Computed values

According to r2SCAN+D3(BJ), a P$_{\mathrm{N}}$ center in IN$_2$Sr$_2$ (C2/c, monoclinic) (1 in 12) has a DOS near E$_F$ (about ±0.4 eV) of 0.397 states/eV per atom.

At the MS-B86bl level, CrIr$_3$ (Pm$\bar{3}$m, cubic) shows a DOS near E$_F$ (about ±0.4 eV) of 0.691 states/eV per atom, a spin polarization ratio near the Fermi energy of 32.14 % and a largest single-site spin moment (m$_{max}$) of 2.037 μ_B.

At the N12 level, a Ge$_{\mathrm{Al}}$ center in AlBaCuZn (R3m, rhombohedral) (1 in 8) shows a DOS near E$_F$ (about ±0.4 eV) of 0.530 states/eV per atom.

At the r2SCAN+rVV10 level, a neutral V$_{\mathrm{Zn}}$ center in Al$_2$Ni$_5$Zn (Cmmm, orthorhombic) (32-atom cell) shows a DOS near E$_F$ (about ±0.4 eV) of 0.588 states/eV per atom.

At the r2SCAN-L level, Ag$_2$Ga$_9$Mg$_3$ (C2/m, monoclinic) shows a DOS near E$_F$ (about ±0.4 eV) of 0.283 states/eV per atom.

At the PBEsol level, a neutral Mg vacancy in MgRh2Al (Fm-3m) (32-atom cell) shows a DOS near E$_F$ (about ±0.4 eV) of 0.428 states/eV per atom.

According to PBEsol, an Ag$_{\mathrm{Ir}}$ center (8-fold site) in Al$_2$FeIr$_2$PdTi$_2$ (P$\bar{4}$m2, tetragonal) (1 in 8) has a DOS near E$_F$ (about ±0.4 eV) of 0.545 states/eV per atom, a spin polarization ratio near the Fermi energy of 16.87 %, a total spin magnetic moment of the cell of 1.129 μ_B and a largest single-site spin moment (m$_{max}$) of 0.449 μ_B.

According to HSE06, In$_6$Ti$_5$ (Immm, orthorhombic) has a DOS near E$_F$ (about ±0.4 eV) of 0.489 states/eV per atom.

According to HSE06, HfRh2Zn (Fm-3m) has a DOS near E$_F$ (about ±0.4 eV) of 0.165 states/eV per atom.

At the SOGGA level, a neutral V$_{\mathrm{Ga}}$ center (8-fold site) in Ga$_4$PdSc$_5$ (P4/mmm, tetragonal) (40-atom cell) shows a DOS near E$_F$ (about ±0.4 eV) of 0.603 states/eV per atom.

At the r2SCAN level, a neutral Ta vacancy (next to 6 Mo, 2 Nb and 6 Ta) in Ta4NbMo3 (Pmmm) (32-atom cell) shows a DOS near E$_F$ (about ±0.4 eV) of 0.907 states/eV per atom.

At the r2SCAN level, a neutral Au-on-Cu antisite (site 1 of 5) in AuCu5Sn3Bi3 (P3m1) (36-atom cell) shows a DOS near E$_F$ (about ±0.4 eV) of 0.381 states/eV per atom.

At the HSE06 level, Ga$_2$Pt$_3$Sr (P6/mmm, hexagonal) shows a DOS near E$_F$ (about ±0.4 eV) of 0.225 states/eV per atom.

At the r2SCAN level, CuPd$_4$ (Fmmm, orthorhombic) shows a DOS near E$_F$ (about ±0.4 eV) of 1.367 states/eV per atom, a Hill-averaged shear modulus G$_H$ of 44.57 GPa, a Young's modulus E in the Hill approximation of 123.5 GPa, a ν$_H$ of 0.386, a longitudinal wave velocity of the polycrystalline aggregate of 4.589 km/s and a transverse acoustic velocity v$_T$ in polycrystalline form of 1.978 km/s.

At the optB88-vdW level, MoTa$_3$ (P4/nmm, tetragonal) shows a DOS near E$_F$ (about ±0.4 eV) of 1.103 states/eV per atom.

According to MS-PBEl, a neutral As$_{\mathrm{Nb}}$ center in AsBaNb (P4/nmm, tetragonal) (24-atom cell) has a DOS near E$_F$ (about ±0.4 eV) of 0.499 states/eV per atom.